First-principles data

We ran r2SCAN on the (110) face of SrSiAs2 [I-42d] (10.1 Å thin film) and found that its specific surface energy is 0.55 J m⁻². When a sheet of Ta2W2MoS10 [Cm] (2 layers) is calculated with HSE06+D3(BJ) (remark: doubtful), the calculated VBM–CBM gap is 0.22 eV. We ran LDA on the (110) face of Al2SSe2 [Imm2] (10.8 Å thin film) and found that its valence band maximum below the vacuum level is 6.53 eV. When the (110) face of HfTiMoPd [P4mm] (6.8 Å thin film) is calculated with r2SCAN, the average DOS within approximately ±0.2 eV of the Fermi level is 0.961 states/eV per atom. When a neutral As-on-Zr antisite in ZrTiAs2 [R3m] (28-atom cell) is calculated with PBEsol, the average DOS within approximately ±0.4 eV of the Fermi level is 0.364 states/eV per atom. We ran r2SCAN on the (10-10) face of Na2ThF6 [P321] (10.4 Å thin film) and found that its specific surface energy is 0.32 J m⁻². We ran HSE06 on substitutional gallium on the germanium site in wurtzite-stannite copper cadmium germanium sulfide [Pmn21] (on 1 of 4 sublattice sites) (remark: doubtful: it includes the strain energy of another functional's geometry) and found that its substitution energy E_sub is -0.12 eV. When Sr4Nb3SbO14 [Cm] is calculated with SevenNet-l3i5 (machine-learned potential), the Voigt–Reuss–Hill shear modulus is 52.80 GPa, the Young's modulus (Voigt–Reuss–Hill average) is 134.7 GPa, the Γ-point frequency of the computational cell's topmost phonon branch is 840.3 cm⁻¹, the ν (Hill average) is 0.275, the polycrystalline longitudinal elastic wave velocity vl is 5.798 km/s and the aggregate shear-wave velocity VS is 3.229 km/s.